First-principles data

When the reaction Zn-O + NH3 → Zn-NH2 + H-O of one molecule with one Zn-O bond in vitreous Zn2SiO4 (at one 3.35 Å bond picked for a low transition state, with the attacked Zn bonded to 3 O, and the leaving O to 1 Si and 2 Zn at angles of 65°, 113° and 139° to the bond, in the product) is calculated with r2SCAN+rVV10 (remark: a learned potential made the glass; other bonds change too; the attacked bond doesn't fully break), the Zn(attacked)–O(leaving) distance is 3.05 angstrom, the Zn(attacked)–N(molecule) distance is 1.96 angstrom, the N–H distance (N from the molecule, H the transferred atom) is 2.64 angstrom and the leaving O–transferred H separation is 1.03 angstrom.